PBEsol run on cubic Mo₆IrPt [#200], (1,1) superlattice (remark: doubtful: it includes the strain energy of another functional's geometry) finished: formation energy = -0.09 eV per atom
rev-vdW-DF2 run on InSe (indium monoselenide), nanosheet, bilayer, 180° twist, Se above a hollow site finished: interlayer binding energy of the bilayer = 0.270 J/m^2
HSE06@PBE run on CdCl₂ (cadmium(II) chloride), nanosheet, two monolayers stacked with a 180° twist, chlorine above chlorine finished: computed direct gap Eg,dir = 5.150 eV
PBEsol run on CoIrAl2 [P4/mmm] finished: density of states within about 0.4 eV of the Fermi energy = 0.344 states/eV per atom, spin polarisation in the vicinity of the Fermi level = 10.44 %
PET-MAD-S 1.6 (machine-learned potential) run on monoclinic Cs₄LiAgBi₂ [#12], (1,1) superlattice finished: formation energy = -0.50 eV per atom
PBEsol run on orthorhombic PbSi₂Ge₃ [#44] finished: formation energy = 0.14 eV per atom
LDA run on HfTiSe2TeS [P3m1], 2 + 2 superlattice finished: atomic volume = 22.3 Å³/atom
WC run on TiPtSiGe [P21], 2 + 2 superlattice finished: computed VBM–CBM gap = 0.00 eV
r2SCAN run on tetragonal Ga₂AsP [#115], (4,4) superlattice finished: ρ_calc = 4.746 g cm⁻³, mean NN distance = 2.403 Å, unit-cell parameter a = 3.931 Å, c-axis length = 22.23 Å, average distance between P and its 4 nearest neighbours = 2.379 Å, average distance between As and its 4 nearest neighbours = 2.435 Å
PBE+D3(BJ) run on trigonal MgZnTe₂ [#156] (remark: doubtful: it includes the strain energy of another functional's geometry) finished: formation energy = -0.56 eV per atom
EAM (force field) run on tetragonal TiWCo₄Al₂ [#123], (1,1) superlattice finished: C11 = 201.1 GPa, C12 = 31.71 GPa, C13 = 116.5 GPa, C33 = 194.0 GPa, C44 = 70.38 GPa
PW91 run on VTe2, sheet, two layers, parallel, Te over a deeper Te finished: vacuum work function = 4.61 eV
rev-vdW-DF2 run on GeSb₂S₄, nanosheet finished: formation energy = -0.29 eV per atom
MACE-MPA-0 (machine-learned potential) run on orthorhombic HfGeSi₂O₈ [#25], (2,2) superlattice finished: G_VRH = 132.7 GPa, polycrystalline Young's modulus (Hill) = 334.9 GPa, polycrystalline Poisson's ratio ν (Hill average) = 0.262, longitudinal acoustic velocity (polycrystalline average) = 8.081 km s⁻¹, speed of sound (shear waves, polycrystal) = 4.591 km s⁻¹, θD from elastic constants = 715.8 K
r2SCAN run on NaMgAs [P4/nmm] finished: computed VBM–CBM gap = 1.71 eV
PBEsol run on Li [Fm-3m] finished: unit-cell parameter a = 4.311 Å, ρ_calc = 0.575 g cm⁻³, mean NN distance = 3.049 Å, average distance between Li and its 12 nearest neighbours = 3.049 Å [measured: a = 4.379 Å (fcc, 79 K), density = 0.5445 g/cm³ (ccp, 78 K)]
LDA run on InGaS₂, nanosheet, 180°-twisted bilayer, S-on-Ga stacking finished: computed direct gap Eg,dir = 1.336 eV
LDA run on tetragonal ZrTaCP [#123] finished: density of states within about 0.4 eV of the Fermi energy = 0.408 states/eV per atom
r2SCAN run on CaAl2Si2-type BaCd2As2 [P-3m1] finished: formation energy = -0.80 eV per atom
RPBE run on FePtNi2 [P2/m] finished: net magnetization = 1.17 μ_B/atom
HSE03 run on GeSSe, nanosheet, two monolayers stacked with a 180° twist, selenium above selenium finished: computed direct gap Eg,dir = 1.058 eV
HSE06@PBE run on PbSe, sheet, two layers, turned 180°, Pb over Pb (remark: doubtful) finished: VBM depth below vacuum = 6.34 eV
PBEsol run on In2Al2AsP2Sb [Pm] finished: formation energy = -0.23 eV per atom
PBE run on tetragonal CsSnICl₂ [#123] finished: computed VBM–CBM gap = 0.50 eV